Sr3WSe6 (C2/m) by WC (remark: doubtful: it includes the strain energy of another functional's geometry) -> formation energy from the elements -1.1 eV/atom
NaIrS2 (P-3m1) by LDA -> formation energy from the elements -0.8 eV/atom
MnTe2 (Pnnm) by PET-OMat-S (machine-learned potential) -> G_VRH 65.97 GPa, E_Hill 170.8 GPa, VRH Poisson's ratio 0.295, isotropic aggregate VP 5.343 km/s, transverse acoustic velocity vT in polycrystalline form 2.882 km/s, Debye temperature ΘD from the average sound velocity 343.9 K
OsO2F4 (P61), +1.5% biaxial strain in the (0001) plane, other dimensions held by r2SCAN+D3(BJ) -> computed lowest direct band-gap energy E_dir 2.432 eV
Ba4Hf3S10 (I4/mmm), +2.4% shear strain between [100] and [001] by HSE06 -> computed VBM–CBM gap 1.4 eV
La2NiVO6 (R-3), at 1.5 GPa by r2SCAN+rVV10 -> cell volume per atom 12 Å3/atom
V2CrMo (P4/mmm) by r²SCAN -> cell volume per atom 13 Å3/atom
Mo2SnB (R3m) by PBEsol -> formation energy from the elements -0.1 eV/atom
Sn9Si7 (P3m1), at 4 GPa by r²SCAN -> electronic DOS in a window of about ±0.4 eV centered on the Fermi energy 0.142 states/eV per atom
CaSb (P63/mmc), +3% biaxial strain in the (0001) plane by HSE06 (remark: doubtful) -> energy relative to the unstrained structure 15.46 meV atom⁻¹
ScPd2Sb (Immm) by PET-OMat-S (machine-learned potential) -> cell volume per atom 18 Å3/atom
Cd2In2O5 (R3m) by r²SCAN -> CBM effective mass 0.14 m0
HBr3 (P21/m) by rev-vdW-DF2 -> formation energy from the elements -0.3 eV/atom
AgYPo2 (R-3m) by PBEsol -> formation energy from the elements -0.6 eV/atom
Co6AgCu (C2/m) by EAM (force field) -> lowest optical phonon frequency at Γ (imaginary shown as negative) 95.88 cm⁻¹
Y3FeAl5 (P-62m) by PBEsol (remark: not the ground state; doubtful) -> spin-orbit-induced magnetic anisotropy energy (positive for an easy axis) 0.037 meV atom⁻¹
GaB4As3P2 (R3m) by HSE06 -> computed VBM–CBM gap 0.0 eV
BaFePtO6 (P-31c), spins ferromagnetic by r²SCAN -> cell volume per atom 14 Å3/atom
ScTi2Mn3 (P4/mmm) by PBEsol -> net magnetization 0.5 Bohr magnetons per atom
TiAu2Zn (P4/mmm) by r2SCAN-L (remark: doubtful: it includes the strain energy of another functional's geometry) -> formation energy from the elements -0.3 eV/atom
Nb2Cr3Mo (R-3m) by r²SCAN -> electronic DOS in a window of about ±0.2 eV centered on the Fermi energy 1.057 states/eV per atom
Zn3Hg3S4Te2 (P3m1) by LDA (remark: doubtful: it includes the strain energy of another functional's geometry) -> formation energy from the elements -0.3 eV/atom
CuAlTe2 (I-42d), -2.25% uniaxial strain along [001], other dimensions held by TASK -> computed VBM–CBM gap 2.2 eV; vs experiment: unstrained CuAlTe2 (chalcopyrite, I-42d): band gap = 2.06 eV (300 K)
Mg2Co2Pb (P4/mbm) by SevenNet-l3i5 (machine-learned potential) (remark: doubtful: it relaxed to a cell whose proportions differ from the given one's by over 8%) -> stiffness matrix element C44 38.38 GPa, VRH Poisson's ratio 0.351, isotropic aggregate VP 3.654 km/s, transverse acoustic velocity vT in polycrystalline form 1.751 km/s, Debye temperature ΘD from the average sound velocity 228.0 K
In2SnGeO7 (Cm) by r²SCAN -> computed VBM–CBM gap 2.3 eV
Zn2Ni12CuAg (Cmmm), -0.75% biaxial strain in the (001) plane by PBEsol -> d_max from Ni to its first coordination shell 2.621 Å, lattice strain perpendicular to the (001) planes 0.675 %
Cd2SeTe (P4/nmm), +3% uniaxial strain along [100] by r²SCAN -> cell length c 11.72 Å, mass per unit volume 6.886 g cm⁻³, mean nearest-neighbour distance 2.823 Å, shortest bond length from Cd to its first coordination sphere 2.747 Å, d_max from Cd to its first coordination shell 3.179 Å, mean transverse normal strain -0.971 %
TlVF8 (Amm2) by G0W0+BSE -> binding energy of the lowest zero-momentum exciton 2.435 eV, excitation energy of the lowest-lying bright excitonic state 3.642 eV, optical absorption threshold at 10 per micron 3.549 eV
gallium dibromide (C2/m), at 6 GPa by SOGGA11 (remark: doubtful) -> CBM effective mass 0.36 m0
Ta3VC2P2 (P-3m1) by r2SCAN+SOC (remark: doubtful: it includes the strain energy of another functional's geometry) -> formation energy from the elements -0.8 eV/atom
C16H22O8 (P-1), at 2 GPa by r2SCAN+D3(BJ) (remark: doubtful) -> CBM effective mass 7.77 m0
monoclinic Pt3Si by r²SCAN -> electronic DOS in a window of about ±0.2 eV centered on the Fermi energy 0.194 states/eV per atom